We ran HSE06+D3 on Bi2STeF2 in #156 and found that its density is 7.064 g/cm³, its mean distance to the nearest neighbour is 2.616 Å, its lattice constant a is 4.083 Å, its lattice constant c is 10.03 Å and its mean distance from the F site to its 3 nearest neighbours is 2.496 Å.